Calculated properties

Formula; Space group; Functional; Average Bader volume of Pt [Å3]; Average Bader volume of Cu [Å3]; Average Bader volume of Ag [Å3]; Average Bader volume of Au [Å3]
tetragonal PtCuAgAu; P4mm; r²SCAN; 17.7; 10.4; 15.2; 18.1